Simulation summary

triclinic CaPd2O2(SeO4) [#2] by r²SCAN (remark: the magnetic order is undecided) => maximum local magnetic moment 0.61 μB, μ0M 0.03 T, abs(P(EF)) 12 %, ferromagnetic stabilization energy relative to the lowest competing magnetic order -7 meV per magnetic atom